Within r²SCAN ΔSCF, Te_Si–Se_Si in diamond cubic silicon in Fd-3m (charge 0, atom: Si with 3 Si at 2.33 to 2.34 Å and 1 Te at 2.57 Å, 2.6 Å from the defect) (remark: such values missed their lab check; one k-point can split like atoms by about 0.3 eV; the frozen core may make Si's shifts 10 to 20% too large; less sure, as charge may have moved towards the hole) is found to have a Si 2p core-level binding energy shift from the defect-free crystal of 0.33 eV and a final-state term of the Si 2p CLS (referenced to the defect-free bulk) of -0.24 eV.
P_Si in zircon-type ZrSiO4 (charge -1, atom: Si with 4 O at 1.67 to 1.71 Å and 1 P at 2.32 Å, 2.3 Å from the defect) was studied in HSE06 ΔSCF on r²SCAN geometries (remark: such values missed their lab check; the frozen core may make Si's shifts 10 to 20% too large), where its Si 2p core-level binding energy shift from the defect-free crystal equals -0.52 eV.
Within PBEsol ΔSCF on HSE06 geometries, a Si atom (bonded to 3 O at 1.62 to 1.63 Å and 1 Si at 2.35 Å; 2.1 Å from the defect's centre; 0.8 Å into the amorphous SiO2 from the SiO2/Hf0.5Zr0.5O2 interface nearest the channel's lower face) at an O vacancy (charge 0; 0.8 Å into the amorphous SiO2 from the SiO2/Hf0.5Zr0.5O2 interface nearest the channel's lower face) in a stack of film of Hf0.5Zr0.5O2 on SiO2-covered Si(001) (remark: atoms' shifts narrowly missed their lab check; one small model of the interface; atoms move off their sites; the frozen core made Si's shifts 12% too large in test molecules) is found to have a change in the same atom's Si 2p binding energy on introducing the defect of -1.28 eV, an initial-state contribution to the Si 2p core-level shift relative to the same atom without the defect of -0.99 eV and a screening part of the defect-induced Si 2p core-level shift (same atom, with vs. without the defect) of -0.29 eV.
Within r²SCAN ΔSCF on HSE06 geometries, a Si atom (bonded to 1 O at 1.78 Å and 2 Si at 2.36 to 2.37 Å; 0.0 Å from the defect's centre; 0.3 Å into the Si from the interface) at a Si dangling bond (backed by two Si and one O) (charge -1; 0.3 Å into the Si from the interface) in a stack of HfSiO4/Si(001) interface (remark: atoms' shifts narrowly missed their lab check; one small model of the interface; the frozen core made Si's shifts 12% too large in test molecules) is found to have a Si 2p BE shift (zero at the mean line inside defect-free Si) of -0.45 eV.
Si_Ga–Be_Ga in zinc-blende gallium arsenide in F-43m (charge 0, atom: Si with 4 As at 2.39 to 2.41 Å, part of the defect) was studied in HSE06 ΔSCF on r²SCAN geometries (remark: such values missed their lab check; one k-point can split like atoms by about 0.3 eV; the frozen core may make Si's shifts 10 to 20% too large), where its Si 2p core-level binding energy shift relative to substitutional Si on the Ga site in charge state +1 equals -0.27 eV.
O_i–Si_C in 4H-silicon carbide (4H polytype, charge -2, on the C site with 4 Si at 1.88 to 1.90 Å, atom: Si with 4 Si at 2.13 to 2.16 Å and 1 O at 2.21 Å, part of the defect) was studied in PBEsol ΔSCF on r²SCAN geometries (remark: such values missed their lab check; the frozen core may make Si's shifts 10 to 20% too large), where its ΔEB(Si 2p) relative to the perfect-crystal Si site average equals -3.68 eV.
Within PBEsol ΔSCF on r²SCAN geometries, Si on Hf's site next to interstitial H in HfSiO4 in I41/amd (charge -1, atom: Si with 1 H at 1.40 Å and 3 O at 1.67 to 1.72 Å, part of the defect) (remark: such values missed their lab check; the frozen core may make Si's shifts 10 to 20% too large) is found to have a Si 2p core-level binding energy shift from the defect-free crystal of -0.02 eV.
Within r²SCAN ΔSCF on HSE06 geometries, a Si atom (bonded to 3 Si at 2.36 to 2.51 Å; 2.1 Å from the defect's centre; 8.9 Å into the Si from the interface) at a Si vacancy (charge 0; 8.6 Å into the Si from the interface) in a stack of SiO2/Si(110) interface (remark: atoms' shifts narrowly missed their lab check; one small model of the interface; the frozen core made Si's shifts 12% too large in test molecules) is found to have a Si 2p BE shift (zero at the mean line inside defect-free Si) of 0.04 eV.
Within HSE06 ΔSCF, a Si atom (bonded to 2 Si at 2.36 to 2.48 Å and 1 Ge at 2.39 Å; 2.1 Å from the defect's centre; 6.3 Å into the Si0.5Ge0.5 from the interface) at a Si vacancy (charge 0; 7.7 Å into the Si0.5Ge0.5 from the interface) in a stack of heteroepitaxial Si0.5Ge0.5 on Si(001) constrained to the substrate's in-plane lattice constant (remark: atoms' shifts narrowly missed their lab check; one small model of the interface; the frozen core made Si's shifts 12% too large in test molecules) is found to have a change in the same atom's Si 2p binding energy on introducing the defect of 0.13 eV.
A Si atom (bonded to 2 N at 1.76 to 1.77 Å and 2 Si at 2.41 to 2.48 Å; 1.8 Å from the defect's centre; 4.5 Å into the amorphous Si3N4 from the interface at the Ga face (0001) of GaN) at an N vacancy (charge -1; 5.1 Å into the amorphous Si3N4 from the interface at the Ga face (0001) of GaN) in a stack of Si3N4 on the polar faces of GaN was studied in r²SCAN ΔSCF on HSE06 geometries (remark: atoms' shifts narrowly missed their lab check; one small model of the interface; includes a wider rearrangement of the stack; atoms move off their sites; a lower structure may be missing; the frozen core made Si's shifts 12% too large in test molecules), where its change in the same atom's Si 2p binding energy on introducing the defect equals -1.69 eV.
Within r²SCAN ΔSCF on HSE06 geometries, a Si atom (bonded to 2 O at 1.65 to 1.68 Å, 1 N at 1.79 Å and 1 Si at 2.43 Å; 2.1 Å from the defect's centre; 1.5 Å into the amorphous Si4O5N2 from the interface) at an O vacancy with added H (charge +1; 0.1 Å into the Si from the interface) in a stack of Si4O5N2/Si(001) interface (remark: atoms' shifts narrowly missed their lab check; one small model of the interface; the frozen core made Si's shifts 12% too large in test molecules) is found to have a change in the same atom's Si 2p binding energy on introducing the defect of -0.40 eV.
A Si atom (bonded to 4 C at 1.86 to 1.89 Å; 2.6 Å from the defect's centre; 4.7 Å into the 4H-SiC from the interface) at interstitial H (charge +1; 2.9 Å into the 4H-SiC from the interface) in a stack of SiO2 on 4H-SiC(1-100) was studied in PBEsol ΔSCF on HSE06 geometries (remark: atoms' shifts narrowly missed their lab check; one small model of the interface; the frozen core made Si's shifts 12% too large in test molecules), where its change in the same atom's Si 2p binding energy on introducing the defect equals 0.42 eV, its initial-state contribution to the Si 2p core-level shift relative to the same atom without the defect equals 0.40 eV and its screening part of the defect-induced Si 2p core-level shift (same atom, with vs. without the defect) equals 0.02 eV.
Within r²SCAN ΔSCF on HSE06 geometries, a Si atom (bonded to 4 O at 1.60 to 1.64 Å; 2.8 Å from the defect's centre; 3.6 Å into the amorphous SiO2 from the interface) at an O vacancy (charge 0; 2.9 Å into the amorphous SiO2 from the interface) in a stack of a-SiO2 on a-InGaZnO4 (model 2) (remark: atoms' shifts narrowly missed their lab check; one small model of the interface; includes a wider rearrangement of the stack; atoms move off their sites; the carrier is trapped on other atoms nearby; the frozen core made Si's shifts 12% too large in test molecules) is found to have a ΔEB(Si 2p) referenced to the average line position inside the a-SiO2 layer without the defect of 0.26 eV.
A Si atom (bonded to 4 Si at 2.36 to 2.37 Å; 2.5 Å from the defect's centre; 0.7 Å into the Si from the interface) at interstitial H (charge -1; 1.9 Å into the Si from the interface) in a stack of pseudomorphic silicon on Si0.75Ge0.25(001) was studied in r²SCAN ΔSCF on HSE06 geometries (remark: atoms' shifts narrowly missed their lab check; one small model of the interface; the frozen core made Si's shifts 12% too large in test molecules), where its change in the same atom's Si 2p binding energy on introducing the defect equals -0.35 eV.
A Si atom (bonded to 3 N at 1.72 to 1.75 Å and 1 Se at 2.29 Å; bonded to the added Se; 6.0 Å into the amorphous Si3N4 from the other interface) at an N dangling bond (backed by two Si) with Se in place of the N (charge +1; spin moment 1 μB; 5.5 Å into the amorphous Si3N4 from the interface) in a stack of SiO2 on Si3N4 was studied in r²SCAN ΔSCF on HSE06 geometries (remark: atoms' shifts narrowly missed their lab check; one small model of the interface; the mean of any spin-split line; the frozen core made Si's shifts 12% too large in test molecules), where its change in the same atom's Si 2p binding energy on introducing the defect equals 0.40 eV.
Within HSE06 ΔSCF on r²SCAN geometries, Y_La–Si_La in hexagonal lanthana in P-3m1 (charge +1, atom: Si with 4 O at 1.64 to 1.68 Å, part of the defect) (remark: such values missed their lab check; the frozen core may make Si's shifts 10 to 20% too large) is found to have a Si 2p core-level binding energy shift relative to substitutional Si on the La site in charge state +1 of -0.04 eV.
Within r²SCAN ΔSCF on HSE06+D3(BJ) geometries, a Si atom (bonded to 3 O at 1.63 to 1.65 Å and 1 Si at 2.43 Å; 1.4 Å from the defect's centre; 7.1 Å into the amorphous SiO2 from the interface) at an O vacancy (charge 0; 7.6 Å into the amorphous SiO2 from the interface) in a stack of a-SiO2/ML-MoS2 (remark: atoms' shifts narrowly missed their lab check; one small model of the interface; the frozen core made Si's shifts 12% too large in test molecules) is found to have a change in the same atom's Si 2p binding energy on introducing the defect of -0.70 eV.